Calculations on a S atom occupying an O lattice site (SO) in RbYbO2 in R-3m, rhombohedral (1/14 substitution) with DFT-PBEsol yield a substitution energy of 2.34 eV.
Calculations on a Cu atom occupying an Ag lattice site (CuAg) in AgSe2O5 in P-1, triclinic (1/4 substitution) with rVV10 yield a substitution energy of -0.90 eV.
With DFT-r2SCAN, we obtain for a Ta atom occupying a Ti lattice site (Ta_Ti) in TiV7 in R-3m, rhombohedral (1/4 substitution) (remark: doubtful: it includes the strain energy of another functional's geometry) a substitution energy of -0.13 eV.
With DFT-HSE06, we obtain for an Au atom occupying a Co lattice site (AuCo) (site 2 of 2) in Hf3Zr3Co4Si6 in Amm2, orthorhombic (1/12 substitution) a substitution energy of 0.42 eV.
With optB88-vdW, we obtain for a Se atom occupying a P lattice site (SeP) in MgHgSn2P4 in I-4, tetragonal (1/16 substitution) (remark: doubtful: it includes the strain energy of another functional's geometry) a substitution energy of -0.09 eV.
Calculations on Ga substituting for Co (next to 1 Cu, 1 In and 6 Sb) in In3Cu2Co2Sb3 in P3m1 (1 in 6) with BLYP (remark: doubtful: it includes the strain energy of another functional's geometry) yield a substitution energy of -0.27 eV.
With DFT-PBEsol, we obtain for a Nb atom occupying a vanadium lattice site (Nb_V) in a sheet of VPtSe4 (1/6 substitution) a substitution energy of -0.27 eV.
With DFT-PBEsol, we obtain for a Lu atom occupying a Ba lattice site (LuBa) in Ba2LaRuO6 in R-3, rhombohedral (1/6 substitution) (remark: not the ground state) a substitution energy of -0.95 eV.
Calculations on a W atom occupying a Ti lattice site (WTi) (next to 8 Ti and 4 Zn) in Ti4AuZn in P4/mmm, tetragonal (1/16 substitution) with DFT-r2SCAN yield a substitution energy of 1.12 eV.
With DFT (LDA), we obtain for a Cl atom occupying an O lattice site (ClO) (next to 1 Bi) in La6BiO12 in R-3, rhombohedral (1/24 substitution) (remark: doubtful: it includes the strain energy of another functional's geometry) a substitution energy of -0.04 eV.
With DFT-r2SCAN, we obtain for Nb substituting for Ti in TiGa6 in P63/mmc (1 in 6) a substitution energy of 0.54 eV.
With DFT (LDA), we obtain for an In atom occupying a Pb lattice site (InPb) (5-fold site) in Pb3CdS4 in Imm2, orthorhombic (1/9 substitution) (remark: doubtful) a substitution energy of 0.29 eV.